DFT results

Formula, System, Theory, Remark, Thermodynamic transition level ε(+1/0) relative to the valence band maximum of amorphous SiO₂ [eV], (+1/0) charge transition level below the CBM of amorphous SiO₂ [eV], Fermi level above the 4H-SiC VBM at which charge states 0 and -1 have equal formation energy [eV], 0/-1 ionization level below the CBM of 4H-SiC [eV], Thermodynamic transition level ε(0/-1) relative to the valence band maximum of amorphous SiO₂ [eV], (0/-1) charge transition level below the CBM of amorphous SiO₂ [eV]
a Si vacancy near the interface of SiO2 on 4H-SiC(11-20), "3.8 Å into the 4H-SiC from interface 1, at a site bonded to 4 C", hybrid DFT (HSE06), one site in one model; the defect moves or rebonds away from this site; this method missed its lab check, 4.41, 3.06, 2.17, 0.96, 4.56, 2.91